DFT results

Within HSE06, Cu2 Ir2 Rh1 in C2/m, no. 12 is found to have a mean atomic volume of 13.3 Å3/atom.
Pb1 Sb4 Sn1 Zn2 in I-4, no. 82 (pressure: 6 GPa) was studied in optB86b-vdW, where its density of states within about 0.2 eV of the Fermi energy equals 0.074 states/eV per atom.
Ga1 Na1 Se2 in I4/mcm, no. 140 was studied in PBEsol, where its mean atomic volume equals 22.4 Å3/atom.
Heusler MnNi2Sb in Fm-3m was studied in r2SCAN, where its lowest zone-center optical phonon frequency (negative if imaginary) equals 116.0 cm-1.
Within AM05, ordered MgTe0.25S0.75 in P-43m, no. 215 is found to have an E_mix (ref. MgTe and MgS, both F-43m) of 43.26 meV/atom.
kotulskite (PdTe) in P63/mmc was studied in r2SCAN, where its lowest zone-center optical phonon frequency (negative if imaginary) equals 71.88 cm-1.
Al1 Ga5 In2 P8 in P3m1, no. 156 was studied in PBEsol, where its vt (polycrystal) equals 3.256 km/s and its Debye temperature from elastic constants equals 388.3 K.
Within HSE12s, Cr1 N1 W1 in P4/nmm, no. 129 (remark: without LO-TO splitting) is found to have an ω_max(Γ) of 604 cm-1.